Formula  System  Theory  Result
gaseous IrOCl3⁺  doublet, cation of: trichlorooxoiridium  ωB97X-D3(BJ)  r(Ir-O) 1.656 Å; shortest central atom–ligand distance d(Ir–Cl) 2.157 Å; longest Ir(center)–Cl(ligand) distance 2.186 Å; Cl-Ir-Cl bond angle (min.) 96 degrees; maximum Cl–Ir–Cl valence angle 113 degrees; smallest Cl–Ir–O bond angle 108 degrees
the transition state of the gas-phase ligand exchange Ir(hfac)(CO)2 + AlH3 → IrH(CO)2 + AlH2(hfac)  singlet path, step 1 of 2; hfac: hexafluoroacetylacetonate  ωB97X-D3(BJ)  length of the Ir–O bond that is cleaved in the reaction 2.05 Å; Ir-O MBO (bond broken on reaction) 0.81; length of the Al–H bond that is cleaved in the reaction 1.60 Å; Al-H MBO (bond broken on reaction) 0.92; Ir–H separation for the bond created by the reaction 2.87 Å; Ir-H MBO (bond formed on reaction) 0.03
gaseous IrO2H2  name: dihydridodioxoiridium  ωB97X-D3(BJ)  center–ligand internuclear distance R(Ir–O) 1.708 Å; center–ligand internuclear distance R(Ir–H) 1.565 Å; H–Ir–H angle 86 degrees; H–Ir–O angle 108 degrees; O–Ir–O angle 131 degrees
intermediate of the gas-phase silylation Ir(acac)(CO)2 + SiH2Cl2 → Ir(SiHCl2)(CO)2 + Hacac  singlet, whose only reacting bonds are the old Ir-O and the new Ir-Si; Hacac: acetylacetone (enol), acac: acetylacetonate  ωB97X-D3(BJ)  length of the Ir–O bond that is cleaved in the reaction 2.06 Å; Ir-O MBO (bond broken on reaction) 0.76; length of the H–Si bond that is cleaved in the reaction 2.62 Å; H-Si MBO (bond broken on reaction) 0.08; Ir–Si separation for the bond created by the reaction 2.32 Å; Ir-Si MBO (bond formed on reaction) 0.94
transition state of the gas-phase silylation Ir(acac)(cod) + SiH4 → Ir(SiH3)(cod) + Hacac  singlet path, step 2 of 2; Hacac: acetylacetone (enol), acac: acetylacetonate, cod: 1,5-cyclooctadiene  ωB97X-D3(BJ)  length of the Ir–O bond that is cleaved in the reaction 2.02 Å; Ir-O MBO (bond broken on reaction) 0.58; length of the H–Si bond that is cleaved in the reaction 2.56 Å; H-Si MBO (bond broken on reaction) 0.06; Ir–Si separation for the bond created by the reaction 2.35 Å; Ir-Si MBO (bond formed on reaction) 0.96
intermediate of the gas-phase silylation Ir(acac)(CO)2 + SiHCl3 → Ir(SiCl3)(CO)2 + Hacac  singlet, whose only reacting bonds are the old Ir-O and the new Ir-Si; Hacac: acetylacetone (enol), acac: acetylacetonate  ωB97X-D3(BJ)  length of the Ir–O bond that is cleaved in the reaction 2.06 Å; Ir-O MBO (bond broken on reaction) 0.78; length of the H–Si bond that is cleaved in the reaction 2.65 Å; H-Si MBO (bond broken on reaction) 0.07; Ir–Si separation for the bond created by the reaction 2.31 Å; Ir-Si MBO (bond formed on reaction) 0.95
gaseous Ir(acac)(cod)  acac: acetylacetonato, cod: 1,5-cyclooctadiene  PBE0-D3(BJ)  Ir-O bond length (central atom to ligand) 2.039 Å; d_min(Ir-C), central atom to ligand 2.080 Å; longest Ir-C bond length, centre to ligand 2.093 Å; intrinsic atomic orbital charge on the central Ir 0.73 e; net Bader charge on the Ir center 0.78 e
gaseous IrO2Cl2⁺  singlet, cation of: dichlorodioxoiridium  ωB97X-D3(BJ)  center–ligand internuclear distance R(Ir–O) 1.658 Å; center–ligand internuclear distance R(Ir–Cl) 2.184 Å; Cl–Ir–Cl angle 89 degrees; Cl–Ir–O angle 108 degrees; O–Ir–O angle 129 degrees
gaseous IrOCl2⁺  singlet, cation of: dichlorooxoiridium  ωB97X-D3(BJ)  r(Ir-O) 1.612 Å; center–ligand internuclear distance R(Ir–Cl) 2.130 Å; Cl–Ir–Cl angle 109 degrees; Cl–Ir–O angle 126 degrees
the reactant complex of the gas-phase ligand exchange Ir(acac)(CO)2 + AlH3 → IrH(CO)2 + AlH2(acac)  singlet; acac: acetylacetonate  ωB97X-D3(BJ)  length of the Ir–O bond that is cleaved in the reaction 2.06 Å; Ir-O MBO (bond broken on reaction) 0.71; length of the Al–H bond that is cleaved in the reaction 1.60 Å; Al-H MBO (bond broken on reaction) 0.92; Ir–H separation for the bond created by the reaction 3.15 Å; Ir-H MBO (bond formed on reaction) 0.00
gaseous IrOF3  name: trifluorooxoiridium  ωB97X-D3(BJ)  r(Ir-O) 1.631 Å; shortest central atom–ligand distance d(Ir–F) 1.838 Å; longest Ir(center)–F(ligand) distance 1.870 Å; F-Ir-F bond angle (min.) 82 degrees; maximum F–Ir–F valence angle 152 degrees; smallest F–Ir–O bond angle 103 degrees
intermediate of the gas-phase ligand exchange Ir(acac)(CO)2 + BH3 → IrH(CO)2 + BH2OC(CH3)(CHC(CH3)(O))  singlet, with both the old and the new bonds; acac: acetylacetonate  ωB97X-D3(BJ)  length of the Ir–O bond that is cleaved in the reaction 2.07 Å; Ir-O MBO (bond broken on reaction) 0.35; length of the B–H bond that is cleaved in the reaction 1.29 Å; B-H MBO (bond broken on reaction) 0.71; Ir–H separation for the bond created by the reaction 1.90 Å; Ir-H MBO (bond formed on reaction) 0.27